Simulation summary

| crystal | space group | case | method | remark | result |
|---|---|---|---|---|---|
| Hf<sub>2</sub>Sn | Cmmm, #65 | - | r2SCAN | - | lowest zone-centre optic mode frequency (negative when imaginary) 88.67 cm-1 |
| ZrHfZn<sub>4</sub> | F-43m, #216 | - | PBEsol | - | lowest zone-centre optic mode frequency (negative when imaginary) 102.3 cm-1 |
| MgMoN2 | P63/mmc | +4.5% biaxial strain in the (10-10) plane, other dimensions held | vdW-DF3-opt1 | - | lowest zone-centre optic mode frequency (negative when imaginary) 93.92 cm-1 |
| SrCu<sub>2</sub>Sn | R-3m, #166 | - | N12 | - | lowest zone-centre optic mode frequency (negative when imaginary) 69.67 cm-1 |
| AuNiIn | F-43m | - | PET-OMat-S (machine-learned potential) | - | lowest zone-centre optic mode frequency (negative when imaginary) 112.0 cm-1 |
| AlInGa₂N₂As₂ | Pm, no. 6 | +1.5% isotropic strain within the (001) plane | PET-OMat-S (machine-learned potential) | - | lowest zone-centre optic mode frequency (negative when imaginary) 74.57 cm-1 |
| Ba<sub>2</sub>AlO<sub>3</sub>Cl | P4/nmm, #129 | - | MACE-MPA-0 (machine-learned potential) | - | lowest zone-centre optic mode frequency (negative when imaginary) 40.79 cm-1 |
| Sc2CuPd | Fm-3m | on the lattice of Sc2PtPd | PET-MAD-S 1.6 (machine-learned potential) | - | lowest zone-centre optic mode frequency (negative when imaginary) 70.73 cm-1 |
| Sr<sub>3</sub>CaO<sub>4</sub> | Pm-3m, #221 | - | r2SCAN | - | lowest zone-centre optic mode frequency (negative when imaginary) 101.4 cm-1 |
| Cs2V2Br5Cl | Amm2 | - | PET-OMat-S (machine-learned potential) | not the ground state | lowest zone-centre optic mode frequency (negative when imaginary) 22.00 cm-1 |
| InGa<sub>3</sub>AlN<sub>5</sub> | R3m, #160 | +1.6% (0001) biaxial strain, out-of-plane dimension fixed | PET-OMat-S (machine-learned potential) | - | lowest zone-centre optic mode frequency (negative when imaginary) 72.33 cm-1 |
| CdZn3Se2Te2 | Pm | - | Stillinger-Weber (force field) | - | lowest zone-centre optic mode frequency (negative when imaginary) 67.56 cm-1 |
| TiMo<sub>2</sub> | Cmmm, #65 | using the TiNb<sub>2</sub> cell parameters | r2SCAN | - | lowest zone-centre optic mode frequency (negative when imaginary) 109.1 cm-1 |
| Ba<sub>2</sub>IrO<sub>4</sub> | I4/mmm, #139 | -0.5% biaxial strain parallel to (110) | r2SCAN | - | lowest zone-centre optic mode frequency (negative when imaginary) 95.73 cm-1 |
| CsRbOsO<sub>2</sub>F<sub>4</sub> | Cm, #8 | +3% biaxial strain parallel to (001) | r2SCAN | - | lowest zone-centre optic mode frequency (negative when imaginary) 51.07 cm-1; ⟨ε<sub>∞</sub>⟩ 2.518; polarization-averaged long-wavelength refractive index 1.587 |
| Zr3CuAl3Si2 | P-62m | - | PBEsol | - | lowest zone-centre optic mode frequency (negative when imaginary) 129.9 cm-1 |
| Ti<sub>3</sub>RuCu<sub>4</sub> | P4/mmm, #123 | - | PBEsol | - | lowest zone-centre optic mode frequency (negative when imaginary) 92.68 cm-1 |
| SrZnGaN | P4/nmm, #129 | - | PET-MAD-S 1.6 (machine-learned potential) | - | lowest zone-centre optic mode frequency (negative when imaginary) 77.19 cm-1 |
| Mg<sub>3</sub>ZnCd | Imm2, #44 | under an applied pressure of 2 GPa | r2SCAN | - | lowest zone-centre optic mode frequency (negative when imaginary) 39.98 cm-1 |
| Pt<sub>2</sub>CuIn | I4/mmm, #139 | - | PBEsol | - | lowest zone-centre optic mode frequency (negative when imaginary) 98.90 cm-1; phonon contribution to the basal-plane electrical resistivity at 300 K 4.445 uOhm cm; phonon-induced electrical resistivity in the c direction at 300 K 2.616 uOhm cm; EPC constant λ 0.146; electron mean free path at 300 K 30.09 nm |
| Co<sub>2</sub>AgSn<sub>4</sub> | R-3m, #166 | - | r2SCAN | - | lowest zone-centre optic mode frequency (negative when imaginary) 74.54 cm-1 |
| Ni<sub>3</sub>Sn<sub>4</sub> | C2/m, #12 | under an applied pressure of 15 GPa | PET-OMat-S (machine-learned potential) | - | lowest zone-centre optic mode frequency (negative when imaginary) 105.7 cm-1 |
| LiZrRuBi | F-43m, #216 | - | PET-OMAD-S (machine-learned potential) | - | lowest zone-centre optic mode frequency (negative when imaginary) 147.5 cm-1; isotropic average of the lattice thermal conductivity tensor at 300 K 6.359 W m⁻¹ K⁻¹; orientation-averaged phonon thermal conductivity at 300 K for isotopically pure material 6.552 W m⁻¹ K⁻¹ |
| Li<sub>4</sub>HF<sub>3</sub> | Pm-3m, #221 | [110]–[001] shear strain: +1.5% | r2SCAN | - | lowest zone-centre optic mode frequency (negative when imaginary) 245.2 cm-1; ⟨ε<sub>∞</sub>⟩ 2.226; polarization-averaged long-wavelength refractive index 1.492 |
| WPt2 | Immm | at 4 GPa | rev-vdW-DF2 | - | lowest zone-centre optic mode frequency (negative when imaginary) 112.1 cm-1 |
| Pb<sub>3</sub>CdSe<sub>2</sub>Te<sub>2</sub> | R-3m, #166 | - | PET-OMAD-S (machine-learned potential) | - | lowest zone-centre optic mode frequency (negative when imaginary) 44.43 cm-1 |
| CaAg<sub>3</sub>Ge | P4mm, #99 | - | PBEsol | - | lowest zone-centre optic mode frequency (negative when imaginary) 76.73 cm-1; phonon contribution to the basal-plane electrical resistivity at 300 K 23.60 uOhm cm; phonon-induced electrical resistivity in the c direction at 300 K 23.28 uOhm cm; EPC constant λ 0.523; electron mean free path at 300 K 6.199 nm |
| Ba<sub>3</sub>Sc<sub>2</sub>Cu<sub>2</sub>O<sub>5</sub>Te<sub>2</sub> | I4/mmm, #139 | - | SevenNet-0 (machine-learned potential) | - | lowest zone-centre optic mode frequency (negative when imaginary) -44.09 cm-1 |
| MgZn<sub>2</sub>Al<sub>3</sub> | Cmmm, #65 | - | PBEsol | - | lowest zone-centre optic mode frequency (negative when imaginary) 89.75 cm-1 |
| InAlN2 | P3m1 | +0.8% uniaxial strain along [1-100] | r2SCAN | - | lowest zone-centre optic mode frequency (negative when imaginary) 151.4 cm-1; isotropic average of the lattice thermal conductivity tensor at 300 K 87.65 W m⁻¹ K⁻¹; lattice contribution to the thermal conductivity normal to the c axis at 300 K 95.74 W m⁻¹ K⁻¹; lattice contribution to the c-axis thermal conductivity at 300 K 71.47 W m⁻¹ K⁻¹; orientation-averaged phonon thermal conductivity at 300 K for isotopically pure material 88.56 W m⁻¹ K⁻¹ |
| SrMg<sub>2</sub>Cu | R3m, #160 | - | PBEsol | - | lowest zone-centre optic mode frequency (negative when imaginary) 86.45 cm-1 |
| BeAu<sub>2</sub>SiTe<sub>4</sub> | I-4, #82 | - | r2SCAN | - | lowest zone-centre optic mode frequency (negative when imaginary) 21.64 cm-1; isotropic average of the lattice thermal conductivity tensor at 300 K 0.416 W m⁻¹ K⁻¹; lattice contribution to the thermal conductivity normal to the c axis at 300 K 0.439 W m⁻¹ K⁻¹; orientation-averaged phonon thermal conductivity at 300 K for isotopically pure material 0.431 W m⁻¹ K⁻¹ |